First-principles data

- β-Ga2O3 (C2/m), interstitial O next to interstitial O, charge +2, on the O site with 3 Ga at 1.84 to 1.94 Å: DFT (r2SCAN) (remark: such values missed their lab check, which had only other elements) initial-state ΔE_B(Ga 2p), defective minus perfect crystal, for a single atom 2.5 Å from the defect centre (lower signed value of 2 site types there) 1.12 eV, initial-state ΔE_B(Ga 2p) w.r.t. perfect crystal (one atom at r = 2.5 Å from defect center, higher-valued of 2 site types at this r) 1.20 eV, Ga 2p XPS binding energy shift from the pristine host (initial-state approximation, one atom 2.6 Å away from the defect center) 1.44 eV, Ga 2p XPS binding energy shift from the pristine host (initial-state approximation, one atom 2.8 Å away from the defect center) 0.72 eV, Ga 2p XPS binding energy shift from the pristine host (initial-state approximation, one atom 3.4 Å away from the defect center) 0.89 eV
- GaN, H interstitial paired with a P atom occupying a N lattice site, in the q = +1 charge state: DFT (r2SCAN) (remark: such values missed their lab check, which had only other elements) Ga 2p XPS binding energy shift from the pristine host (initial-state approximation, one atom 1.7 Å away from the defect center) 1.50 eV, initial-state Ga 2p core-level shift (CLS) in binding energy vs. pristine bulk, mean over 2 atoms 2.5 Å from the defect centre 0.56 eV, Ga 2p XPS binding energy shift from the pristine host (initial-state approximation, one atom 2.6 Å away from the defect center) 0.54 eV, Ga 2p XPS binding energy shift from the pristine host (initial-state approximation, one atom 3.2 Å away from the defect center) 0.56 eV, initial-state Ga 2p core-level shift (CLS) in binding energy vs. pristine bulk, mean over 2 atoms 3.5 Å from the defect centre 0.46 eV
- GaAs, O atom occupying an As lattice site paired with a B atom occupying a Ga lattice site, in the q = -1 charge state: DFT (r2SCAN) (remark: such values missed their lab check, which had only other elements; one k-point can split like atoms by about 0.3 eV) Ga 2p XPS binding energy shift from the pristine host (initial-state approximation, one atom 2.4 Å away from the defect center) 0.24 eV, initial-state Ga 2p core-level shift (CLS) in binding energy vs. pristine bulk, mean over 2 atoms 3.0 Å from the defect centre 0.09 eV, initial-state Ga 2p core-level shift (CLS) in binding energy vs. pristine bulk, mean over 2 atoms 3.8 Å from the defect centre -0.27 eV, initial-state Ga 2p core-level shift (CLS) in binding energy vs. pristine bulk, mean over 2 atoms 4.7 Å from the defect centre -0.42 eV, Ga 2p XPS binding energy shift from the pristine host (initial-state approximation, one atom 5.4 Å away from the defect center) -0.32 eV, Ga 2p XPS binding energy shift from the pristine host (initial-state approximation, one atom 5.6 Å away from the defect center) -0.39 eV
- monoclinic InGaZnO4 (P2/m, no. 10), F interstitial paired with the F interstitial, Ga and Zn arranged in rows, -2 charge state, oxygen site bonded to 2 Ga at 1.90 Å and 2 Zn at 1.99–2.34 Å: DFT (r2SCAN) (remark: such values missed their lab check, which had only other elements) initial-state ΔE_B(Ga 2p), defective minus perfect crystal, for a single atom 2.1 Å from the defect centre (lower signed value of 2 site types there) -1.07 eV, initial-state ΔE_B(Ga 2p) w.r.t. perfect crystal (one atom at r = 2.1 Å from defect center, higher-valued of 2 site types at this r) -0.89 eV, Zn 2p XPS binding energy shift from the pristine host (initial-state approximation, one atom 2.1 Å away from the defect center) -1.37 eV, Zn 2p XPS binding energy shift from the pristine host (initial-state approximation, one atom 2.2 Å away from the defect center) -0.93 eV, Zn 2p XPS binding energy shift from the pristine host (initial-state approximation, one atom 3.6 Å away from the defect center) -0.52 eV, Zn 2p XPS binding energy shift from the pristine host (initial-state approximation, one atom 3.7 Å away from the defect center) -0.80 eV